Computed values

formula, space group, theory, remark, ΔEf [eV atom⁻¹]
Zn2Ge2N3Cl3, "R3, #146", r²SCAN, -, -0.4
SrCaS2, "R-3m, #166", LDA, -, -2.3
Zr5Fe2B2C5, Cmmm, GGA-PBE, -, -0.4
LuAuPF, "R3m, #160", PET-MAD-S 1.6 (machine-learned potential), -, -1.8
Sc5Ru3, "P6_3/mcm, #193", PET-OMat-S (machine-learned potential), -, -0.4
EuIr3Ga2, "P6/mmm, #191", PBE+U, -, -0.5
LuAlSe3, C2/m, RPBE, doubtful: it includes the strain energy of another functional's geometry, -1.2
YGa2Al2N5, "Cm, #8", GGA-PBEsol, doubtful: it includes the strain energy of another functional's geometry, -0.9
CaZnPI, R3m, r²SCAN, doubtful: it includes the strain energy of another functional's geometry, -1.1
TiHfSi2, Pmmm, LDA, -, -0.6
Ti2TaNbN4, "Pmm2, #25", rVV10, -, -1.4
Ga5InAs6, P3m1, rSCAN, -, -0.4